Compound & Space group & System & Functional & Atomic volume [Å³ per atom] \\
\hline
Hf4 Mg3 Zr2 & P1̄ & at 1 GPa & DFT (PBEsol) & 21.9 \\
Cu1 Ga2 Ti1 & P4/mmm & - & BLYP & 15.5 \\
BaRh2Sn & R-3m & - & SG4 & 24.5 \\
Ir5 Pt1 & P4/mmm & - & vdW-DF-cx & 14.4 \\
Ag1 Ga2 Sc3 & P4/mmm & - & optPBE-vdW & 19.4 \\
As1 Bi2 Ga4 In2 P3 & C2 & - & DFT (PBEsol) & 25.8 \\
Au3 Hg2 In3 Te8 & P4̄ & - & SevenNet-l3i5 (machine-learned potential) & 35.3 \\
Cs2 In1 P1 & Amm2 & - & PET-MAD-S 1.6 (machine-learned potential) & 40.5 \\
O5 S1 Sr1 Ta2 & Cm & - & HSE06 hybrid DFT & 16.0 \\
Hg2 Mg2 Se5 Zn1 & R3m & - & DFT (PBEsol) & 26.4 \\
L21 Co₂FeAl & - & (001)-plane biaxial strain: -2% & EAM (force field) & 12.0 \\
Al1 Pd1 Rh1 Zn1 & P4mm & - & SOGGA & 13.3 \\